First-principles data

InGaS2Se (Cmc21), -1.5% strain applied along the [010] axis by r²SCAN+D3(BJ) -> lowest q = 0 optical phonon frequency ν_opt (minus sign if imaginary) 41.16 cm-1
Mg3Zn4S5Se2 (R3m), under +1.2% shear between [0001] and [11-20] by GGA-PBEsol (remark: without LO-TO splitting) -> ω_max(Γ) 396 cm-1
LaRhNi (Imma) by PET-OMat-S (machine-learned potential) -> volume 17.7 A^3/atom
Mg6GeO8 (Fm-3m), -4.5% biaxial strain parallel to (001), zero out-of-plane strain by PET-OMAD-S (machine-learned potential) -> E_strained − E_unstrained 50.14 meV/atom, mean biaxial stress (tension positive) -20.39 GPa
TaHf2MoCo2 (Fmm2) by r2SCAN meta-GGA -> volume 15.8 A^3/atom
RbAlBrCl5 (P1) by DD-r²SCANH -> calculated band-gap energy 6.33 eV
Al3B2As5 (Imm2) by MS0 -> volume 19.0 A^3/atom
TcPd2PtO6 (Cmmm) by PET-OMat-S (machine-learned potential) -> bulk modulus B 197 GPa
Rb3SeO4H (P-43m), lattice fixed to that of Cs3SeO4H by r2SCAN meta-GGA -> lowest q = 0 optical phonon frequency ν_opt (minus sign if imaginary) 41.93 cm-1, relative permittivity εr (electronic contribution, averaged over directions) 2.261, polarization-averaged long-wavelength refractive index 1.504, optical birefringence (extraordinary minus ordinary) 0.000
Rb2PdCdHgCl8 (Cm) by r2SCAN meta-GGA -> relative permittivity εr (electronic contribution, averaged over directions) 3.225, polarization-averaged long-wavelength refractive index 1.796
CaMg3Se4 (Cm), under 2 GPa pressure by r2SCAN meta-GGA -> volume 25.3 A^3/atom
Li2InAlSeS3 (P1) by MACE-MPA-0 (machine-learned potential) -> S-wave velocity of the polycrystalline material 2.568 km/s, θD from the mean sound velocity 301.5 K
ZnTe (P63mc), under 1 GPa pressure by RS-DDH -> calculated band-gap energy 2.20 eV [experiment: ZnTe (sphalerite, F-43m) at ambient pressure: band gap 2.25 eV (at Γ)]
Hf2TaIn (P4/mmm) by GGA-PBEsol -> bulk modulus B 123 GPa
WCo (Pmma) by mBEEF -> D(E) averaged from about 0.4 eV below to about 0.4 eV above EF 0.805 states/eV per atom
ordered Mg0.5Hg0.5Se (P4/mmm) by r2SCAN meta-GGA -> volume 22.3 A^3/atom